L12 CrPt3 [Pm-3m], under biaxial strain of +2.25% in the (110) plane by r²SCAN -> lowest ω_opt(Γ) (< 0 if imaginary) 105.8 1/cm
Ga2TeS [P63mc], +2.4% biaxial strain in the (0001) plane by r2SCAN+D3(BJ) -> lowest ω_opt(Γ) (< 0 if imaginary) 18.17 1/cm